Simulation summary

YIrSi₃ in I4mm, Ge atom occupying a Si lattice site (GeSi) (5-fold site), 1 of 15 replaced by r²SCAN => unit-cell parameter a 4.184 angstrom, lattice parameter c 9.809 angstrom, mean dopant–neighbour distance over the 5 closest atoms 2.586 angstrom, change in cell volume per atom 0.766 %